DFT results

Task: estimate the PBEsol+DMFT result for SnAuTi4C2 in P-6m2.
Answer: largest long-lived d-shell local moment in the paramagnetic state 0.115 Bohr magnetons, largest equal-time local magnetic moment of any d shell 1.579 Bohr magnetons and mass enhancement m*/m 1.108

Q: What does rSCAN give for LaAgSb in P63/mmc?
A: The cell volume per atom is 27 A^3/atom.